Calculated properties

AuNiSn₆ [C2/m], Pb_Sn center (site 3 of 4), 1/24 substitution / HSE06 (remark: doubtful: it includes the strain energy of another functional's geometry) / substitution energy 0.18 eV
CsCl-type nickel monoaluminide, vanadium-for-Ni substitution, 1/16 substitution / PBEsol / substitution energy 1.88 eV